Computed values

- hexagonal ZrB₂ [P6/mmm, hexagonal], osmium atom occupying a zirconium lattice site: DFT (r2SCAN) (remark: not checked against measurements; may not be converged with the cell's size) solution energy (against bulk Os and bulk Zr) 5.34 eV
- orthorhombic MoN [Pnma, orthorhombic], vanadium interstitial defect: optB86b-vdW on r2SCAN geometries (remark: not checked against measurements; the perfect host can distort, which makes this less sure) solution energy (against bulk V) 4.65 eV
- cubic NbC [Fm3̄m, cubic], silver atom occupying a carbon lattice site, chemical-potential range limited by precipitation of the pure elements or by vacancies forming spontaneously, without other compounds as competing phases: optB86b-vdW on r2SCAN geometries (remark: not checked against measurements) solution energy (Nb-rich, Ag from bulk Ag) 4.57 eV, solution energy (C-rich, Ag from bulk Ag) 4.70 eV
- cubic WN [Pm3̄m, cubic], lanthanum atom occupying a tungsten lattice site, chemical-potential range limited by precipitation of the pure elements or by vacancies forming spontaneously, without other compounds as competing phases: optB86b-vdW on r2SCAN geometries (remark: not checked against measurements) solution energy (W-rich, La from bulk La) 3.89 eV, solution energy (N-rich, La from bulk La) 2.81 eV
- RhAl [Pm-3m], Re on Al's site, rich limits set by the pure elements or spontaneous vacancies, ignoring other compounds: PBEsol on r2SCAN geometries (remark: not checked against measurements) solution energy (Rh-rich, Re from bulk Re) 2.21 eV, solution energy (Al-rich, Re from bulk Re) 4.14 eV
- CoSi2 [Fm-3m], Ca on Si's site, rich limits set by the pure elements or spontaneous vacancies, ignoring other compounds: PBEsol on r2SCAN geometries (remark: not checked against measurements) solution energy (Co-rich, Ca from bulk Ca) 2.15 eV, solution energy (Si-rich, Ca from bulk Ca) 3.02 eV
- cubic RuSi [Pm3̄m, cubic], cobalt interstitial defect: PBEsol on r2SCAN geometries (remark: not checked against measurements; a structure wasn't relaxed in its final electronic state) solution energy (against bulk Co) 5.49 eV
- amorphous SiO_x network with stoichiometry x = 1.75 (represented by Si₄₀O₇₀), one N2 molecule, lowest-energy site in one cell, centered 3.05 Å from the nearest atom of the pristine glass, shortest contact N–O 3.08 Å: r2SCAN+rVV10 (remark: not checked against measurements; the glass is a bond-switching model) solution energy (from the free gas, negative if bound) -0.26 eV, zero-point correction to the solution energy 0.02 eV
- ZrC [Fm-3m], Pd on C's site: RPBE on r2SCAN geometries (remark: not checked against measurements) solution energy (against bulk Pd and diamond) 3.36 eV
- an extra Au atom in amorphous Zr41Si11N48, relaxed from the largest voids, mean over sites: DFT (r2SCAN) (remark: not checked against measurements; a learned potential made the glass) solution energy (against bulk Au) 0.42 eV
- hexagonal Ti₃SiC₂ [P6₃/mmc, hexagonal], antimony atom occupying a titanium lattice site, lowest-energy inequivalent site: DFT (r2SCAN) (remark: not checked against measurements) solution energy (against bulk Sb and bulk Ti) 5.82 eV
- trigonal V₂N [P3̄1m, trigonal], cadmium atom occupying a nitrogen lattice site, most favorable crystallographically distinct site, rich conditions limited only by the pure elements or spontaneous vacancies, no other intermetallics or compounds included: PBEsol on r2SCAN geometries (remark: not checked against measurements) solution energy (V-rich, Cd from bulk Cd) 6.37 eV, solution energy (N-rich, Cd from bulk Cd) 9.74 eV
- Ni3Si [Pm-3m], Mn on Ni's site, rich limits set by the pure elements or spontaneous vacancies, ignoring other compounds: RPBE on r2SCAN geometries (remark: not checked against measurements) solution energy (Ni-rich, Mn from bulk Mn) 0.28 eV, solution energy (Si-rich, Mn from bulk Mn) -0.29 eV
- hexagonal NbB₂ [P6/mmm, hexagonal], aluminum interstitial defect: optB86b-vdW on r2SCAN geometries (remark: not checked against measurements; it pushes an atom of B off its site) solution energy (against bulk Al) 7.84 eV
- trigonal Ta₂N [P3̄1m, trigonal], P trapped at a vacancy of N, ground-state N site, CN of P = 6 Ta, including the cost of creating the vacancy, P delivered from PH₃ with H₂ evolved, N to its elemental state: RPBE on rescaled r2SCAN geometries (remark: not checked against measurements) solution energy (without zero-point energy) 2.88 eV, solution energy (with zero-point energy from r2SCAN) 2.74 eV
- hexagonal VN [P6̄m2, hexagonal], iron atom occupying a vanadium lattice site: DFT (r2SCAN) (remark: not checked against measurements) solution energy (against bulk Fe and bulk V) 2.93 eV
- hexagonal TaN [P6̄2m, hexagonal], gold atom occupying a tantalum lattice site, most favorable crystallographically distinct site, rich conditions limited only by the pure elements or spontaneous vacancies, no other intermetallics or compounds included: optB86b-vdW on r2SCAN geometries (remark: not checked against measurements; may not be converged with the cell's size) solution energy (Ta-rich, Au from bulk Au) 4.97 eV, solution energy (N-rich, Au from bulk Au) 2.29 eV
- interstitial Ru in amorphous MgAl₂O₄, charge +2, Fermi level at the gap centre, ⟨lowest-energy site⟩ averaged over the simulation cells: PBEsol on r2SCAN geometries (remark: not checked against measurements; a learned potential made the glass) solution energy (against bulk Ru) 4.24 eV, solution energy (against a free Ru atom) -3.53 eV
- interstitial Mo in amorphous Sc₂O₃, charge +3, Fermi level at the gap centre, ⟨lowest-energy site⟩ averaged over the simulation cells: r2SCAN+rVV10 on r2SCAN geometries (remark: not checked against measurements; a learned potential made the glass) solution energy (against bulk Mo) -0.62 eV, solution energy (against a free Mo atom) -6.61 eV
- cubic NiAl [Pm3̄m, cubic], iodine interstitial defect, lowest-energy site, I referenced to gas-phase I2: PBEsol on rescaled r2SCAN geometries (remark: not checked against measurements; the lowest interstitial has a host atom off its site, which may take a high barrier to reach; the small cell strains the interstitial, raising its energy) solution energy (without zero-point energy) 8.84 eV, solution energy (with zero-point energy from r2SCAN) 8.86 eV
- silicon-rich hydrogenated amorphous silicon nitride (SiN:H) with 13% H (modelled as Si52N56H16), one NH3 molecule, at one cell's lowest site, centred 1.14 Å from the nearest atom of the undisturbed glass, closest contact H to N 1.72 Å: PBE0-D3(BJ) on r2SCAN+rVV10 geometries (remark: not checked against measurements; the glass is a bond-switching model; bonds of the glass change; for the intact gas, which may also react with the glass) solution energy (from the free gas, negative if bound) 1.77 eV
- tetragonal CuAl₂ [I4/mcm, tetragonal], bismuth atom occupying an aluminum lattice site, chemical-potential range limited by precipitation of the pure elements or by vacancies forming spontaneously, without other compounds as competing phases: PBEsol on r2SCAN geometries (remark: not checked against measurements) solution energy (Cu-rich, Bi from bulk Bi) 1.04 eV, solution energy (Al-rich, Bi from bulk Bi) 1.30 eV
- tetragonal IrO₂ [P4₂/mnm, tetragonal], zinc atom occupying an iridium lattice site: PBEsol on r2SCAN geometries (remark: not checked against measurements) solution energy (against bulk Zn and bulk Ir) -1.00 eV
- hexagonal Ru [P6₃/mmc, hexagonal], S trapped at a vacancy, S coordinated by 9 Ru, vacancy formation energy included, S from H₂S releasing H₂: PBEsol on rescaled r2SCAN geometries (remark: not checked against measurements) solution energy (without zero-point energy) 1.82 eV, solution energy (with zero-point energy from r2SCAN) 1.72 eV
- interstitial Cr in amorphous InGaZnO₄, charge +3, Fermi level at the gap centre, ⟨lowest-energy site⟩ averaged over the simulation cells: r2SCAN+rVV10 on r2SCAN geometries (remark: not checked against measurements; a learned potential made the glass) solution energy (against bulk Cr) -4.39 eV, solution energy (against a free Cr atom) -8.14 eV
- PtAl2 [Fm-3m], P trapped at a vacancy of Al, P next to 4 Pt and 6 Al, including the vacancy's formation, P taken from P2 gas, removed Al referred to the pure element: PBEsol on rescaled r2SCAN geometries (remark: not checked against measurements) solution energy (without zero-point energy) -0.45 eV, solution energy (with zero-point energy from r2SCAN) -0.43 eV
- tetragonal MoSi₂ [I4/mmm, tetragonal], hafnium atom occupying a silicon lattice site: optB86b-vdW on r2SCAN geometries (remark: not checked against measurements; may not be converged with the cell's size) solution energy (against bulk Hf and bulk Si) 1.59 eV
- orthorhombic Mo₂C [Pbcn, orthorhombic], manganese atom occupying a molybdenum lattice site, chemical-potential range limited by precipitation of the pure elements or by vacancies forming spontaneously, without other compounds as competing phases: DFT (r2SCAN) (remark: not checked against measurements) solution energy (Mo-rich, Mn from bulk Mn) 0.26 eV, solution energy (C-rich, Mn from bulk Mn) 0.00 eV
- interstitial Mo in amorphous ZrO₂, charge +5, Fermi level at the gap centre, ⟨lowest-energy site⟩ averaged over the simulation cells: r2SCAN+rVV10 on r2SCAN geometries (remark: not checked against measurements; a learned potential made the glass) solution energy (against bulk Mo) -0.38 eV, solution energy (against a free Mo atom) -6.37 eV
- interstitial In in amorphous Ru₇₂B₂₈, relaxed from the largest voids, site-averaged: PBEsol on r2SCAN geometries (remark: not checked against measurements; a learned potential made the glass) solution energy (against bulk In) 1.59 eV
- a-ZrSiO₄, one triplet O2 molecule, min.-energy site, 1 cell, d(center–nearest atom) = 2.52 Å in pristine glass, min. contact d(O···O) = 2.63 Å: r2SCAN on r2SCAN+rVV10 geometries (remark: not checked against measurements; a learned potential made the glass; bonds of the glass change; the search can miss sites where the gas takes an electron or reacts) solution energy (from the free gas, negative if bound) 0.33 eV
- hexagonal Ta₅N₆ [P6₃/mcm, hexagonal], gold interstitial defect: PBEsol on r2SCAN geometries (remark: not checked against measurements) solution energy (against bulk Au) 6.05 eV